ScMnGe₂ (space group Pbam) by r2SCAN → maximum magnetic moment on an individual atom 3.23 μ_B, magnetization 0.00 T, spin polarization ratio at the Fermi energy (absolute value) 0.00 %, energetic preference for ferromagnetism over the lowest-lying alternative ordering -32 meV per magnetic atom
CeRhIn4Sb (space group P4/mmm) by r2SCAN+rVV10 → maximum magnetic moment on an individual atom 0.95 μ_B, magnetization 0.00 T, spin polarization ratio at the Fermi energy (absolute value) 0.00 %, energetic preference for ferromagnetism over the lowest-lying alternative ordering -16 meV per magnetic atom
BaCo₂Ge₂ (space group I4/mmm) by r2SCAN → maximum magnetic moment on an individual atom 1.32 μ_B, magnetization 0.00 T, spin polarization ratio at the Fermi energy (absolute value) 0.00 %, energetic preference for ferromagnetism over the lowest-lying alternative ordering -31 meV per magnetic atom
Ni8CoRh15O32 (space group Cm) by r2SCAN+U (remark: the magnetic order is undecided) → maximum magnetic moment on an individual atom 2.59 μ_B, magnetization 0.00 T, spin polarization ratio at the Fermi energy (absolute value) 42 %, energetic preference for ferromagnetism over the lowest-lying alternative ordering -6 meV per magnetic atom
Ca₅Cr₃O₁₂ (space group Pnma) by r2SCAN → maximum magnetic moment on an individual atom 1.11 μ_B, magnetization 0.17 T, spin polarization ratio at the Fermi energy (absolute value) 100 %, energetic preference for ferromagnetism over the lowest-lying alternative ordering 5 meV per magnetic atom
Fe₅Ga₂Ge (space group I4/mmm) by r2SCAN → maximum magnetic moment on an individual atom 2.68 μ_B, magnetization 0.00 T, spin polarization ratio at the Fermi energy (absolute value) 0.00 %, energetic preference for ferromagnetism over the lowest-lying alternative ordering -35 meV per magnetic atom
LaScGe (space group I4/mmm) by r2SCAN → maximum magnetic moment on an individual atom 0.26 μ_B, magnetization 0.15 T, spin polarization ratio at the Fermi energy (absolute value) 61 %, energetic preference for ferromagnetism over the lowest-lying alternative ordering 8 meV per magnetic atom
Cu₄O(PO₄)₂ (space group P-1) by r2SCAN → maximum magnetic moment on an individual atom 0.67 μ_B, magnetization 0.00 T, energetic preference for ferromagnetism over the lowest-lying alternative ordering -18 meV per magnetic atom